Simulation summary

## AsS2 (P2_1, #4), Co(S) (site 3 of 8), substitution level 1/16
r2SCAN+rVV10 results
average distance from the impurity site to its closest neighbour: 2.140 angstrom
per-atom volume change ΔV/V_0: 0.173 %

## zinc metasilicate (Ibam, #72), Se(O) (site 1 of 3), substitution level 1/24
DFT-r2SCAN results
average distance from the impurity site to its closest neighbour: 2.235 angstrom
per-atom volume change ΔV/V_0: -1.862 %